When Y<sub>2</sub>CuO<sub>2</sub> in I4/mmm is calculated with r2SCAN+D3(BJ), the density of states N(E) averaged over approximately E<sub>F</sub> ± 0.2 eV is 0.197 states/eV per atom. We ran GGA-PBEsol on dimanganese nitride (Mn<sub>2</sub>N) in P6<sub>3</sub>/mmc (at 4 GPa) and found that its density of states N(E) averaged over approximately E<sub>F</sub> ± 0.2 eV is 0.841 states/eV per atom. When TiMo2Ir in F-43m (on the lattice of TiMo2Al) is calculated with HSE06 hybrid DFT, the density of states N(E) averaged over approximately E<sub>F</sub> ± 0.2 eV is 0.580 states/eV per atom and the average Fermi velocity is 3.839 10⁵ m/s. When Y<sub>2</sub>AuAg in Fm-3m is calculated with GGA-PBEsol, the density of states N(E) averaged over approximately E<sub>F</sub> ± 0.2 eV is 0.619 states/eV per atom, the average Fermi velocity is 4.304 10⁵ m/s, the Drude ħω_p (rms average over x, y and z) is 4.370 eV and the orientation-averaged ρλ product is 14.90 10⁻¹⁶ Ω m². When LaAl2Ge2 in P-3m1 is calculated with PBEsol+SOC, the density of states N(E) averaged over approximately E<sub>F</sub> ± 0.2 eV is 0.384 states/eV per atom. We ran r2SCAN-L on CaAg<sub>3</sub>Ga in I4mm (lattice fixed to that of BaAg<sub>3</sub>Ga) and found that its density of states N(E) averaged over approximately E<sub>F</sub> ± 0.2 eV is 0.469 states/eV per atom. When 3R-niobium disulfide (+2.25% shear deformation between [11-20] and [1-100]) is calculated with rVV10, the density of states N(E) averaged over approximately E<sub>F</sub> ± 0.2 eV is 0.984 states/eV per atom, the average Fermi velocity is 2.084 10⁵ m/s, the strain energy E<sub>s</sub> is 1.673 meV atom⁻¹ and the tangential stress is 1.187 GPa. When NbRuMo2 in Imm2 is calculated with r2SCAN meta-GGA, the density of states N(E) averaged over approximately E<sub>F</sub> ± 0.2 eV is 0.893 states/eV per atom, the average Fermi velocity is 4.084 10⁵ m/s, the Drude ħω_p (rms average over x, y and z) is 5.972 eV and the orientation-averaged ρλ product is 7.541 10⁻¹⁶ Ω m².